According to r2SCAN+rVV10, CoNbTe2 (P21/c) has a total magnetic moment per atom of 0.00 μ_B/atom.
According to diffusion Monte Carlo on cohesion (with LDA's fixed nodes), rock-salt BaS (Fm-3m) has a diffusion Monte Carlo cohesive energy of 4.84 eV per atom. Measurements on BaS (Fm-3m) find a cohesive energy of 4.7 eV per atom (from formation heats).
According to r2SCAN+rVV10, Bi2MnSnS6 (P21/c) has an E_f of -0.58 eV per atom.
At the r2SCAN+rVV10 level, Cu3ZnTe4 (I-42m) shows a total magnetic moment per atom of 0.00 μ_B/atom.
At the r²SCAN level, CrFeGe (P4/nmm) shows an atomic volume of 14.2 Å3/atom.
At the r²SCAN level, V5B2As (I4/mcm) shows an E_f of -0.78 eV per atom.
At the r²SCAN level, a (0 1 0) slab of LiFeSiO4 (C2221) shows an E_surf of 1.09 J/m2.
At the r²SCAN level, CuGa2Si2 (P-3m1) shows a formation energy with respect to competing phases of 29 meV per atom and a density of states at the Fermi level of 0.19 per eV per atom.
At the r²SCAN level, SrFeAsO (Imm2) shows a total magnetic moment per atom of 0.00 μ_B/atom.
According to diffusion Monte Carlo on cohesion (with LDA's fixed nodes), silicon dioxide (P3121) has a diffusion Monte Carlo cohesive energy of 6.52 eV per atom. Experiment gives it a cohesive energy of 6.41 eV per atom (α-quartz).
According to r2SCAN+rVV10, monoclinic tricobalt tetraselenide has a total magnetic moment per atom of 0.00 μ_B/atom.
According to GGA-PBEsol, HfNb4N3 (I4/mmm) has a total magnetic moment per atom of 0.00 μ_B/atom.
At the r2SCAN+DMFT at 600 K with U = 6 eV, paramagnetic level, NiSiBO4 (I-4) (u: 6.0, double counting: following, bands: r2scan, kelvin: 600) shows a DMFT gap in the paramagnetic phase of 3.4 eV, a largest long-lived local moment of the paramagnet along a single axis from dynamical mean-field theory of 0.97 μ_B and a largest single-axis instantaneous local moment from dynamical mean-field theory of 1.03 μ_B.
At the r²SCAN level, ordered Sc0.5Ga0.5N (Pna21) shows a calculated density of 4.64 g/cc, a formation energy with respect to competing phases of 188 meV per atom and an E_coh of 5.34 eV per atom.
According to r2SCAN+U, Ba2CuTaO6 (Fm-3m) has a calculated minimum direct band gap of 0.96 eV.
According to r²SCAN, Sr2YCu2O6 (I4/mmm) has a calculated density of 5.75 g/cc, an E_coh of 5.25 eV per atom and a density of states at the Fermi level of 0.17 per eV per atom.
According to r2SCAN+U, BeMn3O4 (I-42m) has an atomic volume of 11.2 Å3/atom.
According to HSE, Lu3RhO6 (R-3) has a calculated band gap of 3.90 eV.
According to r²SCAN, HfTiCrC (P4mm) has a calculated density of 8.47 g/cc, a formation energy with respect to competing phases of 101 meV per atom, an E_coh of 6.01 eV per atom and a density of states at the Fermi level of 0.34 per eV per atom.
At the r²SCAN level, BaLa5Ga3 (P21/m) shows an atomic volume of 32.1 Å3/atom.
At the r²SCAN level, Be3In2O4 (P63/mmc) shows an atomic volume of 15.2 Å3/atom.
At the r2SCAN+rVV10 level, AgBe2InTe4 (I-4) shows an incompressibility of 53 GPa.
According to r²SCAN, the (111) surface of Ti4Mn2N (Fd-3m) has an E_surf of 1.85 J/m2.
At the r2SCAN+rVV10 level, CoBTe3 (P21) shows a maximum magnetic moment on an individual atom of 0.94 μ_B, a saturation magnetization of 0.00 T and an absolute spin polarisation at the Fermi level of 0.00 %.